Computed values

DFT-r2SCAN gives Ga7PAs2Sb4 in Cm, No. 8 a cell length a of 7.243 Å, a lattice parameter b of 4.177 Å and a length of lattice vector c of 24.03 Å.